Computed values

PBE0-D3(BJ) on a saddle from the learned potential OrbMol-v2 run on gas-phase conversion of Ta(CH3)3Cl2 to Ta(SiH3)(CH3)2Cl2 via silylation by Si2H6 with release of SiH3CH3 (remark: not checked against measurements; DFT didn't confirm this saddle) finished: electronic energy change from the separated reactants to the transition structure on the singlet potential energy surface = 116.0 kJ/mol
PBE0-D3(BJ) on a saddle from the learned potential OrbMol-v2 run on gas-phase oxidative addition Ru(CH3)Cp(CO) + Cl2 → Ru(CH3)CpCl2(CO) (remark: not checked against measurements; DFT didn't confirm this saddle) finished: electronic energy change from the separated reactants to the transition structure on the singlet potential energy surface = -102.6 kJ/mol
r2SCAN-D4 on a saddle from the learned potential OrbMol-v2 run on gas-phase oxidative addition Ir(EtCp)(CO) + Si2H6 → Ir(EtCp)(SiH3)2(CO) (remark: not checked against measurements; DFT didn't confirm this saddle; strong spin-orbit coupling is left out) finished: electronic energy of the transition state with respect to the separated reactants, triplet pathway = -29.1 kJ/mol